Computed values

Q: What does GGA-PBEsol give for a La_Ti center in half-Heusler TiNiSn (1-in-8 replacement) (remark: doubtful: the moment doesn't fit the electron count, so bands are partly filled on this k-mesh)?
A: The total spin moment per cell is 0.622 μ_B and the maximum local spin moment is 0.058 μ_B.

Task: estimate the SCAN result for a C_N center (site 3 of 4) in InGa3N4 [P3m1] (doped with 25% carbon) (remark: doubtful).
Answer: total spin moment per cell 0.261 μ_B and maximum local spin moment 0.083 μ_B

Task: estimate the GGA-PBE result for a Va_Al^0 center (site 2 of 3) in Ga3Al3As5Sb [P3m1] (36-atom host supercell) (remark: doubtful).
Answer: total spin moment per cell 0.131 μ_B and maximum local spin moment 0.014 μ_B

Task: estimate the LDA result for an Al_Hg center in Cs2HgS2 [P21/c] (1-in-6 replacement) (remark: doubtful).
Answer: total spin moment per cell 0.000 μ_B and maximum local spin moment 0.000 μ_B

Q: What does GGA-PBEsol give for an O_F center in CaF2 [Fm-3m] (1-in-16 replacement)?
A: The total spin moment per cell is 1 μ_B.

Task: estimate the GGA-PBEsol result for an O_i^0 center in Ba3ZrTi2O9 [P-3m1] (30-atom host supercell).
Answer: total spin moment per cell 2 μ_B and maximum local spin moment 1.047 μ_B

Task: estimate the GGA-PBE result for a neutral As interstitial in GaAl5P2As4 [Cm] (36-atom cell).
Answer: total spin moment per cell 0.961 μ_B and maximum local spin moment 0.170 μ_B

Task: estimate the HSEsol result for a H_i^0 center in Sr3VRuO7 [I4mm] (24-atom host supercell).
Answer: total spin moment per cell 5.001 μ_B and maximum local spin moment 1.118 μ_B